Ag4Cd8In4TeSe15 (Pm, monoclinic), (010) face by r2SCAN → surface energy 0.35 J/m²